Computed values

## TaNbCN (space group R3m, #160), W_Nb center, on 1 of 7 sublattice sites
r2SCAN results
average DOS within approximately ±0.4 eV of the Fermi level: 0.270 states/eV per atom